DFT (PBEsol) run on LaVTcB6 (space group Imm2) finished: rise of pressure for each kelvin at fixed volume and 300 K by PBEsol = 4.12 MPa/K
DFT (PBEsol) run on PaB2 (space group P6/mmm) finished: rise of pressure for each kelvin at fixed volume and 300 K by PBEsol = 3.21 MPa/K, absolute value of the mean linear thermal expansion at 300 K by PBEsol = 5.4 10⁻⁶/K